Simulation summary

HSE06+D3(BJ) predicts that Ti₂Sn₃S₆Se₄ (space group C2/m, monoclinic) has a calculated band gap of 0.0 eV.